{"compound": "zavaritskite (BiOF)", "method": "DFT-r2SCAN", "1D u_rms(Bi) at 0 K [Å]": 0.032, "1D u_rms(O) at 0 K [Å]": 0.061, "1D u_rms(F) at 0 K [Å]": 0.074}
{"compound": "SrPdSn3", "space_group": "I4mm", "method": "DFT-r2SCAN", "1D u_rms(Sr) at 0 K [Å]": 0.051, "1D u_rms(Pd) at 0 K [Å]": 0.041, "1D u_rms(Sn) at 0 K [Å]": 0.041}
{"compound": "pilsenite (Bi4Te3)", "method": "r2SCAN+rVV10", "1D u_rms(Bi) at 0 K [Å]": 0.038, "1D u_rms(Te) at 0 K [Å]": 0.041}
{"compound": "BaMnSe2", "space_group": "P2_1/c", "method": "r2SCAN+rVV10", "1D u_rms(Ba) at 0 K [Å]": 0.041, "1D u_rms(Mn) at 0 K [Å]": 0.052, "1D u_rms(Se) at 0 K [Å]": 0.047}
{"compound": "PtGe2Te2S2", "space_group": "C2/m", "method": "r2SCAN+rVV10", "1D u_rms(Pt) at 0 K [Å]": 0.030, "1D u_rms(Ge) at 0 K [Å]": 0.042, "1D u_rms(Te) at 0 K [Å]": 0.036, "1D u_rms(S) at 0 K [Å]": 0.056}
{"compound": "Y3MnO6", "space_group": "Cmc2_1", "method": "r2SCAN+U", "1D u_rms(Y) at 0 K [Å]": 0.035, "1D u_rms(Mn) at 0 K [Å]": 0.040, "1D u_rms(O) at 0 K [Å]": 0.056}
{"compound": "BaPt2S4", "space_group": "P2_1/m", "method": "DFT-r2SCAN", "1D u_rms(Ba) at 0 K [Å]": 0.044, "1D u_rms(Pt) at 0 K [Å]": 0.031, "1D u_rms(S) at 0 K [Å]": 0.050}
{"compound": "ZnGeSe2", "space_group": "P3m1", "method": "r2SCAN+rVV10", "1D u_rms(Zn) at 0 K [Å]": 0.049, "1D u_rms(Ge) at 0 K [Å]": 0.049, "1D u_rms(Se) at 0 K [Å]": 0.044}
{"compound": "MgCdSi2P4", "space_group": "I-4", "method": "DFT-r2SCAN", "1D u_rms(Mg) at 0 K [Å]": 0.060, "1D u_rms(Cd) at 0 K [Å]": 0.044, "1D u_rms(Si) at 0 K [Å]": 0.048, "1D u_rms(P) at 0 K [Å]": 0.049}
{"compound": "β-BiI", "method": "r2SCAN+rVV10", "1D u_rms(Bi) at 0 K [Å]": 0.040, "1D u_rms(I) at 0 K [Å]": 0.049}
{"compound": "MnTaO4", "space_group": "P-1", "method": "r2SCAN+U", "1D u_rms(Mn) at 0 K [Å]": 0.038, "1D u_rms(Ta) at 0 K [Å]": 0.027, "1D u_rms(O) at 0 K [Å]": 0.053}
{"compound": "U2OsAl3", "space_group": "P63/mmc", "method": "DFT-r2SCAN", "1D u_rms(U) at 0 K [Å]": 0.030, "1D u_rms(Os) at 0 K [Å]": 0.030, "1D u_rms(Al) at 0 K [Å]": 0.049}
{"compound": "TlSc3(BO3)4", "space_group": "R32", "method": "DFT-r2SCAN", "1D u_rms(Tl) at 0 K [Å]": 0.033, "1D u_rms(Sc) at 0 K [Å]": 0.041, "1D u_rms(B) at 0 K [Å]": 0.052, "1D u_rms(O) at 0 K [Å]": 0.058}
{"compound": "RbMg4Sb3", "space_group": "P4/mmm", "method": "r2SCAN+rVV10", "1D u_rms(Rb) at 0 K [Å]": 0.063, "1D u_rms(Mg) at 0 K [Å]": 0.063, "1D u_rms(Sb) at 0 K [Å]": 0.042}
{"compound": "Na5InS4", "space_group": "P2_1/m", "method": "DFT-r2SCAN", "1D u_rms(Na) at 0 K [Å]": 0.076, "1D u_rms(In) at 0 K [Å]": 0.042, "1D u_rms(S) at 0 K [Å]": 0.059}
{"compound": "Cs2S2O8", "space_group": "P2_1/c", "method": "DFT-r2SCAN", "1D u_rms(Cs) at 0 K [Å]": 0.052, "1D u_rms(S) at 0 K [Å]": 0.054, "1D u_rms(O) at 0 K [Å]": 0.078}